Calculated properties

Crystal  Space group  Theory  Mean interband ε2 from 800 to 2500 nm
Y2Ru5SnB2  P4/mbm  r2SCAN meta-GGA  34